Computed values

| Compound | Symmetry | System | Functional | Remark | Result |
|---|---|---|---|---|---|
| triclinic ordered Mg0.75Zn0.25Ge0.5Si0.5O3 | P1 | - | vdW-DF-C09 | - | orientationally averaged effective hole mass (harmonic average) 2.371 m₀ |
| monoclinic K2HgTe2 | C2/m | - | SG4 | - | orientationally averaged effective hole mass (harmonic average) 1.017 m₀ |
| Zr2TiSnO8 | Pmma | - | PBEsol | - | orientationally averaged effective hole mass (harmonic average) 2.120 m₀; highest Γ-point phonon frequency of the simulation cell 801.1 cm^-1 |
| tetragonal ThNAt | P4/nmm | 2D form, 3 layers | MS0 | - | orientationally averaged effective hole mass (harmonic average) 0.356 m₀ |
| orthorhombic Ag2SiSe3 | Cmc2_1 | - | LDA | - | orientationally averaged effective hole mass (harmonic average) 0.652 m₀ |
| HfTeSe4 | P2/m | sheet, 4 layers | rVV10 | doubtful | orientationally averaged effective hole mass (harmonic average) 0.340 m₀ |
| Mg8SiGe3O16 | Pm | - | r²SCAN | - | orientationally averaged effective hole mass (harmonic average) 2.213 m₀; ΔH_mix relative to Mg2SiO4 (Pnma) and Mg2GeO4 (Pnma) 2.659 meV/atom |
| Cd2Hg2ZnS5 | I-4m2 | - | PBEsol | - | orientationally averaged effective hole mass (harmonic average) 0.157 m₀; Hill-averaged shear modulus GH 19.03 GPa; isotropic Young's modulus in the Voigt–Reuss–Hill (VRH) scheme 51.95 GPa; elastic tensor component C11 95.15 GPa; elastic tensor component C12 38.81 GPa |
| monoclinic ordered CsK0.5Rb0.5Te2Se | Cm | - | SCAN | - | orientationally averaged effective hole mass (harmonic average) 1.871 m₀ |
| orthorhombic GdYSc2O6 | Pmn2_1 | - | HSE06 | - | orientationally averaged effective hole mass (harmonic average) 0.974 m₀; maximum local spin moment 6.928 Bohr magnetons; ΔH_mix relative to GdScO3 (Pnma) and YScO3 (Pnma) 0.551 meV/atom |
| orthorhombic CsYLuBr7 | Amm2 | - | LAK | doubtful | orientationally averaged effective hole mass (harmonic average) 3.332 m₀ |
| KNaPdS2 | Cmc21 | - | r²SCAN | doubtful | orientationally averaged effective hole mass (harmonic average) 2.314 m₀ |
| monoclinic CuCd2GaTe2S2 | C2 | - | r²SCAN | - | orientationally averaged effective hole mass (harmonic average) 0.334 m₀; ΔH_mix relative to CuCd2GaTe4 (I-42m) and CuCd2GaS4 (I-42m) 27.58 meV/atom |
| triclinic ordered Cu2Mo1.5W0.5O7 | P1 | - | PBEsol | doubtful: the cell isn't fully relaxed | orientationally averaged effective hole mass (harmonic average) 1.966 m₀; Hill-averaged shear modulus GH 19.23 GPa; isotropic Young's modulus in the Voigt–Reuss–Hill (VRH) scheme 52.24 GPa; highest Γ-point phonon frequency of the simulation cell 930.4 cm^-1; ΔH_mix relative to Cu2Mo2O7 (P-1) and Cu2W2O7 (P-1) -1.988 meV/atom; VRH Poisson's ratio 0.358 |
| rhombohedral Na4AgCl5 | R-3m | - | r²SCAN | - | orientationally averaged effective hole mass (harmonic average) 2.180 m₀ |
| triclinic ZrS2IBr | P-1 | - | r²SCAN+D3(BJ) | - | orientationally averaged effective hole mass (harmonic average) 1.865 m₀ |
| Mg4NbSbAs6 | Cm | - | r²SCAN | doubtful: the gap is so narrow that the bands may be inverted | orientationally averaged effective hole mass (harmonic average) 0.769 m₀ |
| monoclinic GeTeSe | P2_1/c | - | r²SCAN+D3(BJ) | - | orientationally averaged effective hole mass (harmonic average) 0.408 m₀ |
| orthorhombic WSSe | Pnnm | 2D form, 3 layers | r²SCAN+D3(BJ) | - | orientationally averaged effective hole mass (harmonic average) 0.848 m₀ |
| hexagonal MoTe2 | P-6m2 | - | OFR2 | - | orientationally averaged effective hole mass (harmonic average) 1.953 m₀ |
| monoclinic CuAl2Se3I | Cm | - | r²SCAN+D3(BJ)-ATM | - | orientationally averaged effective hole mass (harmonic average) 1.075 m₀ |
| orthorhombic SiSe | Cmc2_1 | 2D form, 1 layer | rVV10 | - | orientationally averaged effective hole mass (harmonic average) 1.099 m₀ |
| triclinic HgVO3 | P-1 | - | LDA | doubtful | orientationally averaged effective hole mass (harmonic average) 0.993 m₀ |
| monoclinic Mg2ZnV2O8 | C2/m | - | r²SCAN+D3(BJ)-ATM | - | orientationally averaged effective hole mass (harmonic average) 1.589 m₀; highest Γ-point phonon frequency of the simulation cell 874.5 cm^-1; ΔH_mix relative to Mg3V2O8 (R-3m) and Zn3V2O8 (R-3m) -1.687 meV/atom |